Simulation summary

With DFT-PBEsol, we obtain for the Si$_\text{Ge}$ defect in VGe$_{3}$ [No. 223] (4.17% Si) a density of states within about 0.4 eV of the Fermi level of 0.639 states/eV per atom, a spin polarisation near the Fermi level of -20.62 %, a net spin moment of the cell of 12.24 μB and a largest spin moment on one atom of 1.351 μB.